Simulation summary

With PBEsol, we obtain for ThCr2Si2-type ScCo₂Si₂ an intrinsic (phonon-limited) resistivity along the easy transport direction at room temperature of 10.57 uOhm cm, a maximum-to-minimum directional resistivity ratio of 2.14 and an electrical resistivity of a square nanowire 8 nm wide at room temperature of 20.2 uOhm cm.
Calculations on Ni₃ZnGaGe (P6̄m2, #187) with PBEsol yield an intrinsic (phonon-limited) resistivity along the easy transport direction at room temperature of 3.07 uOhm cm, a maximum-to-minimum directional resistivity ratio of 9.44 and an electrical resistivity of a square nanowire 8 nm wide at room temperature of 6.3 uOhm cm.